DFT results

Calculations on tetragonal WTa₃ [P4/mmm, #123] with EAM (force field) yield a shear modulus (Hill average) of 82.46 GPa, a Young's modulus (Hill average) of 219.6 GPa, an elastic constant C11 of 341.8 GPa, an elastic constant C12 of 137.5 GPa, an elastic constant C13 of 175.9 GPa and an elastic constant C33 of 291.0 GPa.

Calculations on CdSSe4 [Pmn21] with DFT (LDA) yield a hole mass (harmonic mean over directions) of 0.419 m_e.

With DFT-PBEsol, we obtain for Fe2SSe [P21/m] an energy of formation of -0.16 eV/atom.

With WC, we obtain for rhombohedral HfSiC₂ [R3m, #160] (biaxially strained by +1.5% in the (0001) plane) a calculated band gap of 1.24 eV.

With PET-MAD-S 1.6 (machine-learned potential), we obtain for orthorhombic WTiO₄ [Cmmm, #65] (+1% uniaxial strain parallel to [010]) an energy relative to the unstrained cell of 1.437 meV/atom and a uniaxial stress, positive in tension of 4.240 GPa.

With rev-vdW-DF2, we obtain for Sn4Si4C5Ge3 [P3m1] (-2.4% biaxial strain in the (0001) plane) a density of states within about 0.4 eV of the Fermi level of 0.173 states/eV per atom and a mean in-plane stress, positive in tension of -5.924 GPa.

Calculations on monoclinic ordered LuAl₀.₅Ga₀.₅O₃ [Cm, #8] with MACE-MPA-0 (machine-learned potential) yield a volume of 12.2 Å³/atom.

Calculations on cubic KLaHfTiO₆ [F-43m, #216] (under 6 GPa) with DFT-PBEsol yield a volume of 12.3 Å³/atom.

As measured, YP (Fm-3m) has a formation enthalpy of -73.7 kcal/mol (NaCl type). Calculations on rock-salt YP [Fm-3m] with LAK yield an energy of formation of -1.81 eV/atom.

Calculations on cubic AgSrLaTeO₆ [F-43m, #216] with DFT-PBE yield a volume of 14.7 Å³/atom.

With DFT-PBEsol, we obtain for cubic double perovskite Sr₂CaWO₆ a lattice constant a of 8.248 Å, a density of 5.861 g/cm³ and a mean distance to the nearest neighbour of 2.146 Å.

With DFT-r2SCAN, we obtain for YInN2 [P21/m] (+3% biaxial strain in the (010) plane, other dimensions held) an energy relative to the unstrained cell of 27.42 meV/atom and a mean in-plane stress, positive in tension of 10.05 GPa.

Calculations on tetragonal ordered Sc₀.₂₅In₀.₂₅Al₀.₅N [I-4, #82] (+1.2% uniaxial strain parallel to [001]) with DFT-PBEsol yield a lowest optical phonon at the zone centre (negative if imaginary) of 183.1 cm⁻¹, a mean electronic relative permittivity of 6.027, a long-wavelength refractive index (mean over directions) of 2.455 and a birefringence (extraordinary less ordinary index) of -0.051.

When NiSb (P63/mmc) is measured, the density is 8.23 g/cm³ (hexagonal) and a = 3.942, c = 5.155 Å (breithauptite, niccolite type, 298 K, X-ray diffraction). Calculations on breithauptite (NiSb) with DFT-PBEsol yield a density of 8.902 g/cm³, a mean distance to the nearest neighbour of 2.563 Å, a lattice constant a of 3.916 Å, a lattice constant c of 5.070 Å and a mean distance from the Sb site to its 6 nearest neighbours of 2.592 Å.

Calculations on orthorhombic ordered BaZr₀.₅Ti₀.₅O₃ [Pmm2, #25] (+1.5% uniaxial strain parallel to [001]) with DFT-PBEsol yield a volume of 13.9 Å³/atom.

Calculations on cubic Mg₃Y₂Bi₄ [P-43m, #215] with DFT-PBE yield a hole mass (harmonic mean over directions) of 0.318 m_e.